Crystal  Space group  Case  Method  Remark  Surface energy [J/m²]
Mn2BeB  Amm2, No. 38  (001) surface  r²SCAN  -  2.0
Hf3Zr3N8  Pmmn  (010) surface  r²SCAN  -  1.5
Nb5VBi  P4/nmm, No. 129  (001) surface  r²SCAN  -  0.1
Hf4InGaC2  P-6m2, No. 187  (10-11) surface  r²SCAN  -  2.1
BeB38As38Te  P3  (10-10) surface  r²SCAN  -  1.6
CoNiGa8  P4/mmm, No. 123  (102) surface, nonmagnetic calculation  r²SCAN  -  1.0
In3AsSe3  Cm, No. 8  (10-1) surface  r2SCAN+rVV10  -  0.6
BaLa4Si3O13  P-6, No. 174  (0001) surface  r²SCAN  may be polar  1.6
SrZn2Sb2  P-3m1, No. 164  (01-11) surface  r2SCAN+rVV10  -  0.5
aurostibite (gold diantimonide)  -  (100) surface  r2SCAN+rVV10  -  0.6
cubic perovskite BaNbO3  Pm-3m  (310) surface  r²SCAN  -  1.5
ZrO (zirconium(II) oxide)  C2/m, No. 12  (001) surface  r²SCAN  -  1.4
MnB4  P63/mmc  (10-10) surface  r²SCAN  -  2.5
calcium metagermanate perovskite  Pnma, No. 62  (001) surface  r²SCAN  -  1.3
CoNi3Be4  Im-3m  (211) surface, no spin  r²SCAN  -  3.2
MgTi4S7  P-3m1, No. 164  (0001) surface  r2SCAN+rVV10  -  0.2